{"formula": "MgO", "sg": "Fm-3m", "case": "Sc on Mg's site next to a vacancy of O, charge 0, spin 1/2, about C2v symmetry", "xc": "PBEsol on HSE06 geometries", "total net spin on magnesium atoms [electrons]": 0.23, "total net spin on oxygen atoms [electrons]": 0.17, "total net spin on scandium atoms [electrons]": 0.60}